Computed values

Formula; Symmetry; Case; Functional; Lowest ω_opt(Γ) (< 0 if imaginary) [cm-1]
YScAlN3; P3m1, #156; biaxially strained by +0.5% in the (0001) plane; DFT (PBEsol); 145.8
CaH2O2; -; sheet, in-plane strain: -3%, biaxial; DFT (PBEsol); 239.9
Pt3Ag2Cu7; P-4m2, #115; -; PET-OMat-S (machine-learned potential); 57.60
CoAg; P-3m1, #164; -; MACE-MPA-0 (machine-learned potential); 43.78
Ru4NiSi10; I4/m, #87; -; MACE-MPA-0 (machine-learned potential); 117.2
La2ZnVO6; P4/mmm, #123; -; MACE-MPA-0 (machine-learned potential); -88.04
W3MoS8; P-6m2; -; PBE+D3(BJ); 20.45
IrIn; Pm-3m, #221; (001)-plane biaxial strain: +3%, cell clamped out of plane; PET-OMat-S (machine-learned potential); 125.6
CdHgS2; R3m, #160; -; Stillinger-Weber (force field); 74.46
In4Se3S; P3m1; -; PET-MAD-S 1.6+D3(BJ) (machine-learned potential); 18.85
wurtzite indium nitride; -; uniaxial strain ε = -1% along [0001]; GFN1-xTB (tight binding); 67.10
fluorite-type nickel disilicide; -; -; DFT (PBEsol); 313.2